Computed values

Within PET-OMat-S (machine-learned potential), Sr5MgS6 (space group C2/m) (+2.4% uniaxial strain along [010], other dimensions held) is found to have an energy relative to the unstrained cell of 4.005 meV/atom and a uniaxial stress, positive in tension of 1.997 GPa.